| compound | space group | case | method | remark | result |
|---|---|---|---|---|---|
| Cl2F2K2Zn | I4/mmm | - | vdW-DF2 | - | hole effective mass (harmonic mean over directions) 1.242 m0 |
| S4TiZr | P3m1 | uniaxial strain ε = -1.5% along [11-20] | GLLB-SC | - | hole effective mass (harmonic mean over directions) 0.435 m0 |
| BMgNaO3 | C2/c | uniaxial strain ε = +0.5% along [100] | DFT (PBE) | - | hole effective mass (harmonic mean over directions) 1.589 m0; E_strained − E_unstrained 0.168 meV atom⁻¹; uniaxial stress σ (positive in tension) 0.990 GPa |
| CaF7HSr3 | Amm2 | - | DFT (PBEsol) | doubtful | hole effective mass (harmonic mean over directions) 9.060 m0 |